Computed values

Calculations on a single Co atom adsorbed at a close-packed step of Ta(110) with DFT-PBEsol (remark: functionals disagree on its spin) yield a d(Ta)_min at the bottom of the step of 2.31 Å, an atoms-in-molecules (Bader) charge at the step foot of -0.73 e and a Hirshfeld spin moment, absolute value, at the step's foot of 0.00 μ_B.